Calculated properties

| compound | space group | system | functional | isotropic ¹⁷O hyperfine coupling a [MHz] | axial ¹⁷O hyperfine coupling b (A∥ = a + 2b) [MHz] | net spin on the atom (in its Voronoi cell) [electrons] |
|---|---|---|---|---|---|---|
| ordered Hf0.5Zr0.5O2 | Pc, #7 | (W_Hf–Al_Zr) defect complex, polar orthorhombic phase, Hf and Zr in alternate (001) planes, charge -2, spin 3/2, about C1 symmetry, nucleus: O with 1 Hf at 2.10 Å, 1 W at 2.10 Å and 1 Zr at 2.11 Å, 2.1 Å from the atom with the most spin | DD-PBE0 on HSE06 geometries | 1.77 | 1.37 | 0.089 |